Computed values

Compound; Symmetry; Theory; Enthalpy of formation [eV/atom]; measured
PdGeSe; P213; r2SCAN+rVV10; -0.4; -
MgTeO4; P21/c; r2SCAN; -1.8; -
HgCo2O4; Fd-3m; r2SCAN+U; -1.0; -
Mg3B2; P63/mmc; r2SCAN; -0.1; -
NaPd2Zn3; P6/mmm; r2SCAN; -0.4; -
rucklidgeite (PbBi2Te4); -; rev-vdW-DF2; -0.3; formation enthalpy -168.5 kJ/mol (298 K)
Ba6AuInN2; Amm2; r2SCAN; -0.5; -
RbInTe2; I4/mcm; r2SCAN+rVV10; -0.9; -